Sc3AlAs4S16 [I-4] / HSE06 (remark: doubtful: the cell and its end members may not have kept one structure) / energy of mixing from ScAsS4 and AlAsS4 in the I-4 structure 1.929 meV/atom
ScAlAs2S8 [P-4] / LDA (remark: doubtful: the cell and its end members may not have kept one structure) / energy of mixing from ScAsS4 and AlAsS4 in the I-4 structure 22.00 meV/atom